First-principles data

r²SCAN predicts that Zr2Ge (space group P-62m) has a formation energy per atom of -0.79 eV per atom.
r2SCAN+D3(BJ)-ATM gives Ga$_6$P$_5$As (space group #5) a formation energy per atom of -0.51 eV per atom.
GGA-PBEsol predicts that W$_3$Sn (space group #223) has a formation energy per atom of 0.32 eV per atom.
HSE gives BaSrAg6In (space group P3m1) a formation energy per atom of -0.21 eV per atom.
GGA-PBEsol predicts that MoFe$_4$ (space group #139) has a formation energy per atom of 0.05 eV per atom.
mBEEF predicts that MgGeAs2 (space group I-42d) (remark: doubtful: it includes the strain energy of another functional's geometry) has a formation energy per atom of -0.37 eV per atom.
GGA-PBEsol gives Fe$_2$Co$_3$Ni$_2$ (space group #160) a formation energy per atom of 0.03 eV per atom.
r²SCAN gives NiPS (space group #29) a formation energy per atom of -0.43 eV per atom.
BEEF-vdW gives La6Co2N (space group C2/m) (remark: doubtful: it includes the strain energy of another functional's geometry) a formation energy per atom of -0.29 eV per atom.
HSE gives Ti$_2$MoAu (space group #123) (remark: doubtful: it includes the strain energy of another functional's geometry) a formation energy per atom of -0.34 eV per atom.
GGA-PBEsol gives Cs$_3$Au$_2$I (space group #15) a formation energy per atom of -0.64 eV per atom.
SevenNet-l3i5 (machine-learned potential) gives U$_4$SbPN$_4$ (space group #65) a formation energy per atom of -1.25 eV per atom.
MACE-MPA-0 (machine-learned potential) predicts that Ti$_2$Pd$_2$Ag (space group #127) has a formation energy per atom of -0.37 eV per atom.
PET-OMat-S (machine-learned potential) gives ordered Hf$_{0.5}$Ti$_{0.5}$Te$_3$ (space group #1) (remark: doubtful: it includes the strain energy of another functional's geometry) a formation energy per atom of -0.56 eV per atom.
PET-OMat-S+D3(BJ) (machine-learned potential) predicts that Zr$_4$I$_4$BrCl$_3$ (space group #1) has a formation energy per atom of -1.50 eV per atom.
r²SCAN predicts that MgMo4Ir5 (space group P4/mmm) has a formation energy per atom of -0.33 eV per atom.
r²SCAN gives CaIrCoSi$_2$ (space group #119) a formation energy per atom of -0.79 eV per atom.
PET-OMAD-S (machine-learned potential) predicts that Sc$_2$AuAl$_3$ (space group #194) has a formation energy per atom of -0.65 eV per atom.
r²SCAN gives Ru$_2$Pt$_3$ (space group #166) a formation energy per atom of -0.01 eV per atom.
LDA predicts that Sr5Au2O8 (space group I4/mmm) (remark: doubtful: it includes the strain energy of another functional's geometry) has a formation energy per atom of -2.37 eV per atom.
HSE predicts that K$_2$CuSb (space group #63) has a formation energy per atom of -0.41 eV per atom.
r²SCAN gives CsRb$_2$Ag$_3$Sb$_2$ (space group #166) a formation energy per atom of -0.44 eV per atom.
SevenNet-l3i5 (machine-learned potential) gives ordered WGe$_{0.5}$Si$_{1.5}$ (space group #71) a formation energy per atom of -0.24 eV per atom.
r²SCAN gives Cs2LiAgBr2Cl2 (space group Pmm2) a formation energy per atom of -1.73 eV per atom.